| compound | space group | method | result |
|---|---|---|---|
| Hf3MnSe6 | #148 | r2SCAN | electric field gradient Vzz at Mn -4.12 ×10²¹ V/m²; electric field gradient asymmetry η at the manganese nucleus 0.07; size of the Mn NMR quadrupolar coupling CQ 32.9 MHz; highest Mn NQR frequency 9.86 MHz; electric field gradient Vzz at Se 5.39 ×10²¹ V/m²; electric field gradient asymmetry η at the selenium nucleus 0.40 |
| O12RhRu2Sr6 | #12 | r2SCAN | electric field gradient Vzz at Rh -6.98 ×10²¹ V/m²; electric field gradient asymmetry η at the rhodium nucleus 0.23; electric field gradient Vzz at Ru 8.16 ×10²¹ V/m²; electric field gradient asymmetry η at the ruthenium nucleus 0.34; size of the Ru NMR quadrupolar coupling CQ 90.8 MHz; highest Ru NQR frequency 26.6 MHz |
| BaO | #194 | r²SCAN+rVV10 | electric field gradient Vzz at Ba -1.10 ×10²¹ V/m²; electric field gradient asymmetry η at the barium nucleus 0.00; size of the Ba NMR quadrupolar coupling CQ 6.27 MHz; highest Ba NQR frequency 3.13 MHz; electric field gradient Vzz at O -0.37 ×10²¹ V/m²; electric field gradient asymmetry η at the oxygen nucleus 0.00 |
| Ga2MgY | #123 | r2SCAN | electric field gradient Vzz at Ga -7.54 ×10²¹ V/m²; electric field gradient asymmetry η at the gallium nucleus 0.99; size of the Ga NMR quadrupolar coupling CQ 31.2 MHz; highest Ga NQR frequency 17.9 MHz |
| Ni2Pt3 | #166 | r2SCAN | electric field gradient Vzz at Ni -2.10 ×10²¹ V/m²; electric field gradient asymmetry η at the nickel nucleus 0.00; size of the Ni NMR quadrupolar coupling CQ 8.22 MHz; highest Ni NQR frequency 4.11 MHz |
| NbW2Fe9 | R-3m | r2SCAN | electric field gradient Vzz at Nb 8.09 ×10²¹ V/m²; electric field gradient asymmetry η at the niobium nucleus 0.00; size of the Nb NMR quadrupolar coupling CQ 62.6 MHz; highest Nb NQR frequency 10.4 MHz; electric field gradient Vzz at W 11.5 ×10²¹ V/m²; electric field gradient asymmetry η at the tungsten nucleus 0.00 |
| BBiHf2 | #194 | r2SCAN | electric field gradient Vzz at Hf 6.95 ×10²¹ V/m²; electric field gradient asymmetry η at the hafnium nucleus 0.00; size of the Hf NMR quadrupolar coupling CQ 566 MHz; highest Hf NQR frequency 121 MHz; electric field gradient Vzz at B 0.10 ×10²¹ V/m²; electric field gradient asymmetry η at the boron nucleus 0.00 |
| MgN2Ta | #141 | r2SCAN | electric field gradient Vzz at Mg 0.93 ×10²¹ V/m²; electric field gradient asymmetry η at the magnesium nucleus 0.00; size of the Mg NMR quadrupolar coupling CQ 4.46 MHz; highest Mg NQR frequency 1.34 MHz; electric field gradient Vzz at Ta 9.54 ×10²¹ V/m²; electric field gradient asymmetry η at the tantalum nucleus 0.00 |
| Gd2Zn17 | R-3m | r2SCAN | electric field gradient Vzz at Gd -0.96 ×10²¹ V/m²; electric field gradient asymmetry η at the gadolinium nucleus 0.14; size of the Gd NMR quadrupolar coupling CQ 29.4 MHz; highest Gd NQR frequency 14.8 MHz |
| AgCuSn | #71 | r2SCAN | electric field gradient Vzz at Cu -1.77 ×10²¹ V/m²; electric field gradient asymmetry η at the copper nucleus 0.45; size of the Cu NMR quadrupolar coupling CQ 9.40 MHz; highest Cu NQR frequency 4.86 MHz; electric field gradient Vzz at Ag 1.91 ×10²¹ V/m²; electric field gradient asymmetry η at the silver nucleus 0.27 |
| Al3La3MnSi2 | #189 | r2SCAN | electric field gradient Vzz at La 8.43 ×10²¹ V/m²; electric field gradient asymmetry η at the lanthanum nucleus 0.27; size of the La NMR quadrupolar coupling CQ 42.0 MHz; highest La NQR frequency 8.93 MHz; electric field gradient Vzz at Mn -3.71 ×10²¹ V/m²; electric field gradient asymmetry η at the manganese nucleus 0.00 |
| NaO8S2Tl | #12 | r2SCAN | electric field gradient Vzz at Na -1.04 ×10²¹ V/m²; electric field gradient asymmetry η at the sodium nucleus 0.37; size of the Na NMR quadrupolar coupling CQ 2.60 MHz; highest Na NQR frequency 1.33 MHz; electric field gradient Vzz at Tl 3.39 ×10²¹ V/m²; electric field gradient asymmetry η at the thallium nucleus 0.28 |
| Pt12Sc3Ti | #123 | r2SCAN | electric field gradient Vzz at Ti -0.50 ×10²¹ V/m²; electric field gradient asymmetry η at the titanium nucleus 0.00; size of the Ti NMR quadrupolar coupling CQ 2.98 MHz; highest Ti NQR frequency 0.640 MHz |
| CoGa5Ir4 | #123 | r2SCAN | electric field gradient Vzz at Co 0.69 ×10²¹ V/m²; electric field gradient asymmetry η at the cobalt nucleus 0.00; size of the Co NMR quadrupolar coupling CQ 7.02 MHz; highest Co NQR frequency 1.50 MHz |
| MnNi9Sb2 | #123 | r2SCAN | electric field gradient Vzz at Mn 0.73 ×10²¹ V/m²; electric field gradient asymmetry η at the manganese nucleus 0.00; size of the Mn NMR quadrupolar coupling CQ 5.79 MHz; highest Mn NQR frequency 1.74 MHz; electric field gradient Vzz at Sb 2.50 ×10²¹ V/m²; electric field gradient asymmetry η at the antimony nucleus 0.00 |
| Ca6HNSn2 | #225 | r2SCAN | electric field gradient Vzz at Ca -2.50 ×10²¹ V/m²; electric field gradient asymmetry η at the calcium nucleus 0.00; size of the Ca NMR quadrupolar coupling CQ 2.47 MHz; highest Ca NQR frequency 0.528 MHz; electric field gradient Vzz at Sn 0.00 ×10²¹ V/m²; electric field gradient Vzz at N 0.00 ×10²¹ V/m² |